At the rev-vdW-DF2 level, Mg_Si defect 4.6 Å beneath the Si/Ti-terminated (131) surface of C54 TiSi2 (lattice constants ordered a < b < c) shows a signed vertical distance of Mg above the clean slab's top atoms of -4.54 Å, a shift of Mg from its lattice site of 0.04 Å, a nearest-neighbor Mg–Si distance of 2.61 Å, a nearest-neighbor Mg–Ti distance of 2.65 Å, a q_Bader(Mg) of 1.43 e and a maximal displacement magnitude among host atoms of 0.18 Å.